{"formula": "Hf2Ni3CuAl2", "sg": "#156", "case": "at 9 GPa", "xc": "hybrid DFT (HSE06)", "calculated energy gap [eV]": 0.0}
{"formula": "Ni2CoAuSe8", "sg": "#12", "xc": "DFT-PBEsol", "remark": "doubtful: it relaxed to a cell whose proportions differ from the given one's by over 8%", "DOS within ~0.4 eV of EF [states/eV per atom]": 0.488}
{"formula": "KTP-type RbTiPO5", "case": "at 10 GPa", "xc": "LDA+U", "remark": "doubtful", "effective mass of electrons [mₑ]": 2.14}
{"formula": "BaPdIrSi2", "sg": "#119", "xc": "SCAN+rVV10", "V/N [Å³/atom]": 21}